DFT results

Calculations on Ca migration by the vacancy mechanism in Mo3Si (space group Pm-3n) (on Mo's site, paired with a vacancy of Mo) with PBEsol on r2SCAN geometries (remark: the same calculation in r2SCAN missed its lab check) yield an E$_a$ for diffusion at constant c$_v$ of 2.66 eV.
Calculations on a Ga atom (bonded to 5 O; 3.34 Å from the defect) at interstitial H (charge -1; as a hydroxyl; nearest metals Zn at 2.2 Å, In at 2.4 Å, In at 2.6 Å, In at 2.8 Å and Ga at 3.3 Å) in amorphous multicomponent oxide with In, Ga and Zn cations in a mole ratio of 2:3:1 with HSE06 on r2SCAN geometries (remark: such values missed their lab check; a learned potential made the glass; metals trap two of the electrons, and in HSE06 such forms are almost never as stable as charge +1) yield a ⁷¹Ga C_Q of -17.4 MHz.
Calculations on a C atom (bonded to 3 H and Al; one of 2 alike) of intact adsorbed AlMe2(OiPr) on clean (101) face of TiO$_2$ in the anatase structure (0.86 nm⁻² coverage) with r2SCAN ΔSCF on r2SCAN+rVV10 geometries (remark: not checked against measurements) yield a C 1s CLS (reference: C bonded to 3 H and Al in AlMe2(OiPr) gas) of -1.14 eV, an initial-state part of the C 1s shift (relative to C bonded to 3 H and Al in gaseous AlMe2(OiPr)) of 0.01 eV and a C 1s CLS, final-state part, vs. C bonded to 3 H and Al in AlMe2(OiPr)(g) of -1.15 eV.
Calculations on a Cl atom (in Cl2Si; bonded to Si, and to Si of the surface) of the adsorbed product of the step SiCl3* → SiCl2* + Cl* (earlier: Si2Cl6 dissociates at its bond to SiCl3; SiCl3 = trichlorosilyl) on bare β-Si$_3$N$_4$ (0001) surface (0.67 nm⁻² coverage) with PBEsol ΔSCF on r2SCAN+rVV10 geometries (remark: not checked against measurements; the surface is metastable, as it has a lower form; the product may have lower forms) yield a Cl 2p3/2 binding energy minus that of Cl bonded to Si in gaseous Si$_2$Cl$_6$ of -0.60 eV.